Calculated properties

Calculations on the reaction Si-H* + Zr(NMe2)4 → Si-Zr(NMe2)3* + HNMe2 (ligand exchange on a hydrogen-ended surface) on Si(100)-(2×1), with one H on each dimer atom (1.18 nm² cell) with HSE06-D3(BJ)//r2SCAN+rVV10 (remark: not checked against measurements) yield an adsorption energy before reaction (negative if bound) of -0.81 eV, an energy change on going from the separated reactants to the separated products of -0.52 eV, a reaction energy ΔE, separated reactants → adsorbed products (before desorption) of -0.96 eV and a desorption energy of the gaseous product of 0.44 eV.
Calculations on the reaction O-InMe2* + NH3 → O-InMe(NH2)* + CH4 (co-reactant's ligand exchange; following O-H* + InMe3 → O-InMe2* + CH4; the grafted In is bonded to one O and one OH of the surface) on low-cristobalite SiO2(101) with 4.9 single silanol groups per square nanometre (lateral cell area of 1.63 nm²) with ωB97M-V//r2SCAN+rVV10 (remark: not checked against measurements) yield an adsorption energy before reaction (negative if bound) of -0.82 eV, an energy change on going from the separated reactants to the separated products of -0.54 eV, a reaction energy at the most stable site found, from separated reactants to separated products of -0.58 eV, a reaction energy ΔE, separated reactants → adsorbed products (before desorption) of -0.71 eV and a desorption energy of the gaseous product of 0.17 eV.
With HSE06-D3(BJ)//r2SCAN+rVV10, we obtain for the reaction H2S → SH* + H* (dissociative adsorption) on clean α-Al2O3(0001) surface (lateral cell area of 1.37 nm²) (remark: not checked against measurements) an adsorption energy before reaction (negative if bound) of -1.07 eV, a reaction energy from separated reactants to product of -1.58 eV and a reaction energy for the lowest-energy site found, from separated reactants to product of -1.69 eV.
Calculations on the ligand transfer F* + Al(CH3)3 → CH3* + AlF(CH3)2, which hands CH3 to a top Hf atom (originally bonded to 5 F and 3 O) on fluorinated monoclinic HfO2(-111), with 18.3 F per nm² (1.31 nm² cell) with r2SCAN+rVV10 (remark: not checked against measurements; the starting site has a lower form; the surface is metastable, as it has a lower form) yield an adsorption energy before reaction (negative if bound) of -0.80 eV, an energy change of reaction, separated reactants to products after desorption of 0.23 eV, a reaction energy before product desorption, relative to the separated reactants of -1.27 eV and a product desorption energy of 1.50 eV.
Calculations on the reaction N-H* + SiMe3(NC4H8) → N-SiMe3* + pyrrolidine (first ligand exchange) on β-Si3N4(0001) bearing 6.0 NH2 groups and 6.0 NH groups per nm² (lateral cell area of 1.50 nm²) with HSE06-D3(BJ)//r2SCAN+rVV10 (remark: not checked against measurements) yield an adsorption energy before reaction (negative if bound) of -0.71 eV, an energy change on going from the separated reactants to the separated products of -0.44 eV, a reaction energy ΔE, separated reactants → adsorbed products (before desorption) of -0.86 eV and a desorption energy of the gaseous product of 0.42 eV.
With RPBE//r2SCAN+rVV10, we obtain for the reaction BH3(g) → BH2* + H* (dissociative adsorption) at the two atoms of one dimer (bare Si and bare Si) on clean Si0.5Ge0.5(001)-2×1, strained to the lattice of Si (−2.0%) (2.36 nm² cell) (remark: not checked against measurements; one random arrangement of the alloy) an adsorption energy before reaction (negative if bound) of -1.55 eV and a reaction energy from separated reactants to product of -1.49 eV.
Calculations on the reaction N2(g) → N2* (addition to dangling bonds; one N atom bonds to each site) at an atom of a step's edge and the lower terrace's nearest (bare Si and bare C) on stepped 4H-SiC(000-1) surface with bilayer steps, H-terminated except at the reaction site (lateral cell area of 2.62 nm²) with HSE06-D3(BJ)//r2SCAN+rVV10 (remark: not checked against measurements; one of the step's bonds has already formed) yield an adsorption energy before reaction (negative if bound) of -0.29 eV.
With HSE06-D3(BJ)//r2SCAN+rVV10, we obtain for the ligand transfer F* + Hhfac → hfac* + HF, which hands hfac to a top Al atom (originally bonded to 5 F) on α-AlF3(01-12) at the pentacoordinated surface site (A = 1.92 nm² per surface cell) (remark: not checked against measurements) an adsorption energy before reaction (negative if bound) of -1.58 eV and an energy change of reaction, separated reactants to products after desorption of -0.94 eV.
With HSE06-D3(BJ)//r2SCAN+rVV10 with a CCSD(T) cluster correction, we obtain for the etch step (*Ge)(*GeH)2GeH + H2(g) → (*Ge)(*GeH)GeH2 + *GeH2 (H2 breaking the Ge-Ge chain bond) on Ge(110) with a monolayer of H (one on each outermost Ge atom) (1.36 nm² slab model) (remark: not checked against measurements) a reactant adsorption energy (negative if bound) of -0.04 eV and a product energy relative to the separated reactants of 0.91 eV.